DFT results

| formula | symmetry | system | method | result |
|---|---|---|---|---|
| NbO₄Y | P2/c | - | GGA-PBE | heat of formation -3.2 eV/atom |
| C₂N₆Nb₅Ta₂W | I4mm | - | PET-OMAD-S (machine-learned potential) | highest Γ-point phonon frequency of the simulation cell 648.1 cm⁻¹ |
| ordered GeS₀.₂Se₀.₄Te₀.₄ | Cm | (010)-oriented surface, d_slab = 4.0 Å | HSEsol | ionization potential 5.5 eV |
| ordered In₀.₅Al₀.₅As₀.₅Sb₀.₅ | R3m | (11-20)-oriented surface, d_slab = 8.7 Å | GGA-PBE | ionization potential 4.9 eV |